{"formula": "Pd₄S(100) slab", "sg": "P-42₁c", "case": "terminated by half a layer of S, with Pd beneath", "xc": "r²SCAN", "surface energy σ [J/m²]": 1.24}
{"formula": "SrPTe3", "sg": "P21/c", "case": "C on P's site, in the growth that favours it most", "xc": "r²SCAN+rVV10 with HSE06 band edges", "E_form at the VBM (q = +1) [eV]": 2.68, "E_form at the VBM (q = 0) [eV]": 2.61, "E_form at the VBM (q = -1) [eV]": 3.14}